Calculated properties

According to r²SCAN, monoclinic La8In2Bi in C2/m, No. 12 has a 5d orbital population per La atom (occupied states) of 2.3, an occupied La 5d band centre relative to E_F of -1.18 eV, a 4f orbital population per La atom (occupied states) of 0.1, an occupied La 4f band centre relative to E_F of -0.79 eV, a 5s orbital population per In atom (occupied states) of 1.2 and an occupied In 5s band centre relative to E_F of -5.35 eV.

According to r²SCAN, Sr2Pd3ZnGa4 in P-4m2 has a 4p orbital population per Ga atom (occupied states) of 2.4 and an occupied Ga 4p band centre relative to E_F of -2.57 eV.

At the r²SCAN level, triclinic LiEu4Ti3O12 in P-1, No. 2 shows a 5d orbital population per Eu atom (occupied states) of 1.1, an occupied Eu 5d band centre relative to E_F of -3.90 eV, a 4f orbital population per Eu atom (occupied states) of 6.3, an occupied Eu 4f band centre relative to E_F of -1.04 eV, a 3d orbital population per Ti atom (occupied states) of 2.0 and an occupied Ti 3d band centre relative to E_F of -4.46 eV.

According to r²SCAN, cubic TaFeCoSn in F-43m, No. 216 has a 5s orbital population per Sn atom (occupied states) of 1.3, an occupied Sn 5s band centre relative to E_F of -9.06 eV, a 5p orbital population per Sn atom (occupied states) of 3.1 and an occupied Sn 5p band centre relative to E_F of -4.28 eV.